Calculated properties

Calculations on the (10-10) facet of InN3Zr4 (space group P63/mmc) with DFT (r2SCAN) yield a work function of 3.11 eV.

Calculations on delafossite CuO2Rh (space group R-3m) with BSE on r2SCAN yield a linear dichroism of the O K edge of 2.07 Mb and a depth of the O K edge's first peak under the conduction band by the Bethe-Salpeter equation of -0.1 eV.

Calculations on PbS6Ta3 (space group P63/mcm) with DFT (r2SCAN) yield a shear modulus of 45 GPa and a Young's modulus of 112 GPa.

Calculations on AgAs2LaZn (space group P3m1) with TASK yield a calculated excess of the least direct gap over the band gap in TASK of 0.00 eV.

Calculations on CsCl-type AgLi (space group Pm-3m) with the RPA on formation and cohesion (on r2SCAN's orbitals) yield a formation energy by the RPA of -0.15 eV per atom and a cohesive energy by the RPA of 2.24 eV per atom.

Calculations on Ba3MnNb2O9 (space group P-3m1) with hybrid DFT (HSE06) yield a calculated least direct gap of 2.98 eV and a calculated band gap with spin-orbit coupling of 2.86 eV.

With DFT (r2SCAN), we obtain for SrCa2Zn2 (space group Cmmm) a root-mean-square Fermi velocity of 5.27 10⁵ m/s, a plasma frequency along a of 5.23 eV, a plasma frequency along b of 2.88 eV and a plasma frequency along c of 4.32 eV.

Calculations on Mg3S2Se (space group Cc) with hybrid DFT (HSE06) yield a calculated band gap of 4.12 eV.

With r2SCAN's bands with HSE06's correction to the gap (with spin-orbit coupling), we obtain for Ba3In2P4 (space group C2/c) (temperature: 600, carriers: electrons, doping: 19) a calculated band gap with spin-orbit coupling of 1.82 eV.

With hybrid DFT (HSE06), we obtain for wurtz-stannite Ag2CdS4Sn a calculated least direct gap of 1.40 eV.

With r2SCAN+rVV10, we obtain for AgHg2InSe4 (space group I-42m) a formation energy of -0.36 eV/atom.

Calculations on the (110) facet of Ge5Mn12 (space group I4/m) with DFT (r2SCAN) yield a work function of 4.10 eV.